Simulation summary

cubic niobium-tin, at p = 6 GPa
functional: WC
density of states N(E) averaged over approximately EF ± 0.2 eV: 1.407 states/eV per atom